Crystal; Symmetry; Method; Result
Th3AgC; Cmcm; r²SCAN; "C 2p orbital occupancy per atom 3.0; EF-referenced center of mass of the occupied C 2p partial DOS -2.49 eV"
Sr3HfGe2O9; P-3m1; r²SCAN; "Hf 5d orbital occupancy per atom 1.9; barycentre of the filled part of the Hf 5d band referenced to the valence band edge Ev -3.45 eV; Ge 4s orbital occupancy per atom 0.6; barycentre of the filled part of the Ge 4s band referenced to the valence band edge Ev -7.87 eV; Ge 4p orbital occupancy per atom 1.0; barycentre of the filled part of the Ge 4p band referenced to the valence band edge Ev -4.79 eV"
Na2YOsO6; P21/c; r²SCAN; "Y 4d orbital occupancy per atom 1.3; EF-referenced center of mass of the occupied Y 4d partial DOS -4.01 eV; Os 5d orbital occupancy per atom 4.8; EF-referenced center of mass of the occupied Os 5d partial DOS -6.46 eV; O 2p orbital occupancy per atom 4.9; EF-referenced center of mass of the occupied O 2p partial DOS -3.60 eV"
TaPd9In2; P4/mmm; r²SCAN; "In 5p orbital occupancy per atom 1.9; EF-referenced center of mass of the occupied In 5p partial DOS -3.64 eV"
Sr3PdIn2; Pnma; r²SCAN; "Pd 4d orbital occupancy per atom 9.5; EF-referenced center of mass of the occupied Pd 4d partial DOS -2.84 eV; In 5s orbital occupancy per atom 1.6; EF-referenced center of mass of the occupied In 5s partial DOS -5.29 eV; In 5p orbital occupancy per atom 2.9; EF-referenced center of mass of the occupied In 5p partial DOS -1.23 eV"
LaY2Ni2B2N3; I4/mmm; r²SCAN; "La 5d orbital occupancy per atom 1.6; EF-referenced center of mass of the occupied La 5d partial DOS -3.03 eV; La 4f orbital occupancy per atom 0.2; EF-referenced center of mass of the occupied La 4f partial DOS -2.26 eV; Y 4d orbital occupancy per atom 1.6; EF-referenced center of mass of the occupied Y 4d partial DOS -3.39 eV"
C8H7Br3N2O3; P-1; r²SCAN+rVV10; "C 2p orbital occupancy per atom 2.4; barycentre of the filled part of the C 2p band referenced to the valence band edge Ev -5.77 eV; H 1s orbital occupancy per atom 0.6; barycentre of the filled part of the H 1s band referenced to the valence band edge Ev -6.67 eV; O 2p orbital occupancy per atom 4.6; barycentre of the filled part of the O 2p band referenced to the valence band edge Ev -4.29 eV"
Cr4Ga2CN; P-3m1; r²SCAN; "C 2p orbital occupancy per atom 3.3; EF-referenced center of mass of the occupied C 2p partial DOS -4.47 eV; N 2p orbital occupancy per atom 4.2; EF-referenced center of mass of the occupied N 2p partial DOS -5.80 eV"
Sc5Ga2Al; I4/mcm; r²SCAN; "Sc 3d orbital occupancy per atom 1.7; EF-referenced center of mass of the occupied Sc 3d partial DOS -1.34 eV; Ga 4s orbital occupancy per atom 1.2; EF-referenced center of mass of the occupied Ga 4s partial DOS -6.54 eV; Ga 4p orbital occupancy per atom 2.8; EF-referenced center of mass of the occupied Ga 4p partial DOS -2.04 eV"
NbWMoCr; F-43m; r²SCAN; "Cr 3d orbital occupancy per atom 5.1; EF-referenced center of mass of the occupied Cr 3d partial DOS -1.67 eV"
Rh2AgZn3; Cmmm; r²SCAN; "Rh 4d orbital occupancy per atom 8.8; EF-referenced center of mass of the occupied Rh 4d partial DOS -2.24 eV; Ag 4d orbital occupancy per atom 9.8; EF-referenced center of mass of the occupied Ag 4d partial DOS -5.60 eV; Zn 3d orbital occupancy per atom 10; EF-referenced center of mass of the occupied Zn 3d partial DOS -7.29 eV"
Zn2MnBr6; Ibam; r²SCAN+U+rVV10; "Zn 3d orbital occupancy per atom 10; barycentre of the filled part of the Zn 3d band referenced to the valence band edge Ev -5.62 eV; Mn 3d orbital occupancy per atom 5.2; barycentre of the filled part of the Mn 3d band referenced to the valence band edge Ev -2.85 eV; Br 4p orbital occupancy per atom 5.6; barycentre of the filled part of the Br 4p band referenced to the valence band edge Ev -1.62 eV"